First-principles data

AlAsInP [P3m1], (11-20) surface, 10.3 Å thick layer
functional: HSE06@PBE
E_vac − E_CBM: 3.77 eV

F6K2Ti [P-3m1], (10-10) surface, 4.9 Å thick layer
functional: r2SCAN+D3(BJ)-ATM
E_vac − E_CBM: 2.25 eV